compound  space group  case  theory  remark  result
ordered Ga0.75Al0.25P  P-43m, no. 215  Li at the Al position (LiAl), ordered alloy  r2SCAN meta-GGA  this charge state isn't settled  minimum Li–P interatomic distance in charge state 0 2.36 Å; displacement of Li from the lattice site in charge state 0 0.04 Å
hydroxylated wurtzite ZnO(0001), with 5.6 bridging OH per nm²  -  surface O atom (bonded to H and Zn; accepting an H bond from O; 0.6 Å above the adsorbate-free surface's top heavy atom) beside the adsorbed product of the step O-H* + ZrCp(NMe2)3 → O-Zr(C5H5)(NMe2)2* + HNMe2, coverage 0.92 per nm²  r2SCAN+rVV10  the slab has an unscreened polarization field; the product may have lower forms  bond distance R(O–H) 0.96 Å; bond distance R(O–Zn) 1.93 Å; H-to-acceptor distance in the hydrogen bond received from oxygen 1.59 Å
interfacial diffusion of Hf along the N-terminated Cu(111)–TiN(111) coincidence boundary  -  coincidence-site match of 4:3 surface cells, θ = 30°, TiN strain -2.4%, -2.4%  r2SCAN meta-GGA  this method missed its lab check; an idealized interface  activation energy for diffusion along [-101] (including any defect formation energy) 3.80 eV; activation energy for diffusion along [1-21] (including any defect formation energy) 3.80 eV
platinum dialuminide  Fm-3m, no. 225  vacancy-mediated Be diffusion, replacing aluminum, with an aluminum-site vacancy as its partner  RPBE on r2SCAN geometries  the same calculation in r2SCAN missed its lab check  diffusion activation energy at constant vacancy concentration 0.81 eV
β-Si3N4(0001) covered with OH (6.0 nm⁻²) and NH (6.0 nm⁻²)  -  band of the antisymmetric Hf-Cl stretch of Cl bonded to Hf (2 modes per cell) at the reacting site after the step O-H* + HfCl4 → O-HfCl3* + HCl, cell area 1.5 nm²  HSE06-D3(BJ)  such values missed their lab check in r2SCAN+rVV10; the product may have lower forms; less sure, as it couples to atoms that were held  mean harmonic wavenumber weighted by IR intensity 395 cm⁻¹
non-crystalline In–Ga–Zn oxide with [In]:[Ga]:[Zn] = 4:1:1  -  O atom (bonded to 2 In and 1 Zn at 1.85 to 2.23 Å), defect-free quenched configuration #7  r2SCAN with semicore states  such values missed their lab check; a learned potential made the glass  ¹⁷O QCC (C_Q) 4.11 MHz
near-interface V_Si at SiO2/4H-SiC(1-100)  -  site coordinated to 4 C in the 4H-SiC layer, at a distance of 5.6 Å from interface 2  r2SCAN meta-GGA  one site in one model; the same calculation in HSE06 missed its lab check  (-1/-2) charge transition level above the VBM of 4H-SiC 2.08 eV; (-2/-3) charge transition level above the VBM of 4H-SiC 2.48 eV
vanadium nitride  P-6m2, no. 187  vacancy-mediated Os diffusion, replacing vanadium, with a vanadium-site vacancy as its partner  PBEsol on r2SCAN geometries  not checked against measurements; activation energies built on it missed their lab check  migration energy along [001] 3.13 eV; upper limit on the migration energy for diffusion in all three dimensions 4.13 eV; energy of the highest solute–vacancy exchange transition state above the lowest-energy solute–vacancy pair 2.12 eV